Simulation summary

Ca2ZnCdSi2 (space group No. 12) by r2SCAN+D4 (remark: doubtful: the cell and its end members may not have kept one structure) => mixing enthalpy with respect to P63/mmc CaZnSi and P63/mmc CaCdSi 8.614 meV per atom